First-principles data

With WC, we obtain for Ge2N4OSSi2 (space group Cm, #8) (remark: doubtful: it includes the strain energy of another functional's geometry) an energy of mixing from GeSiN2O and GeSiN2S in the Cm structure of -47.63 meV/atom.